Calculated properties

trimethylsilylated α-cristobalite SiO2(101) (2.4 OSiMe3/nm², 2.4 OH/nm²), band of the symmetric C-H stretch of CH3 bonded to Si (2 modes per cell) at the reacting site before the step O-H* + SiMe3(NMe2) → O-SiMe3* + HNMe2, 1.6 nm² cell; rev-vdW-DF2 (remark: not checked against measurements; one of several forms of this termination); integrated IR absorption intensity per cell, polarised along the surface normal: 1.4 km/mol